First-principles data

Mn3Ge2Te5 (#164) / r²SCAN+rVV10 / energy of formation: -0.33 eV/atom
BaRaNH (#166) / r²SCAN+rVV10 / energy of formation: -0.63 eV/atom
Al2MgSi2 (#164) / r²SCAN / energy of formation: -0.02 eV/atom
IrSr2N2 (#139) / r²SCAN / energy of formation: -0.71 eV/atom
Lu3Ni4Ir2B3 (C2) / PBE / energy of formation: -0.62 eV/atom
Ni2MgSi (#225) / r²SCAN / energy of formation: -0.37 eV/atom
KOCN (#62) / PBEsol / energy of formation: -1.00 eV/atom
Ag3BaSb2 (#164) / r²SCAN / energy of formation: -0.40 eV/atom
Pt2KSi2 (#129) / r²SCAN / energy of formation: -0.56 eV/atom
GaCu2Ti2 (#127) / r²SCAN / energy of formation: -0.21 eV/atom
NaInSe2 (I-42d) / PBEsol / energy of formation: -0.77 eV/atom
HfBaN2 (#129) / r²SCAN / energy of formation: -1.57 eV/atom
Bi2PbO4 (#15) / PBE / energy of formation: -1.15 eV/atom
Y4N2Te3 (#12) / r²SCAN / energy of formation: -1.78 eV/atom
PbAlF5 (P21/m) / r²SCAN / energy of formation: -3.30 eV/atom
gamma-P3N5 / HSE06 / energy of formation: -0.27 eV/atom; vs observed: P3N5 (phase not stated): formation enthalpy = -71.4 kcal/mol (298 K)
NbAgI2Cl6 (#2), no spin / optB86b-vdW / energy of formation: -0.96 eV/atom
Mo2Th2C3 (#12) / r²SCAN / energy of formation: -0.34 eV/atom
RbKI2O4F4 (P21) / r²SCAN+rVV10 / energy of formation: -1.59 eV/atom
Li2PtP (P63/mmc) / r²SCAN / energy of formation: -0.80 eV/atom
PbNO3F (#38) / r²SCAN+rVV10 / energy of formation: -1.13 eV/atom
Ga3Pd2 (#164) / r²SCAN / energy of formation: -0.54 eV/atom
WLiRbO4 (#82) / r²SCAN / energy of formation: -2.40 eV/atom
CuZnGeSi2As5 (Cm) / HSE06 / energy of formation: -0.12 eV/atom